First-principles data

According to r²SCAN+rVV10, a lone Au atom adsorbed on Ta(110) with both in-plane lattice constants expanded by 3% (remark: the program warned about an electronic state) has an adatom–Ta bond length (shortest) at the lowest-barrier diffusion transition state of 2.63 Å, a vertical distance above the clean surface's outermost atom at the saddle of the minimum-barrier hop of 2.08 Å, a Bader charge at the saddle point of the lowest-barrier hop of -0.74 e and a magnitude of the adatom's Hirshfeld magnetic moment (spin only) at the easiest hop's transition state of 0.00 μB.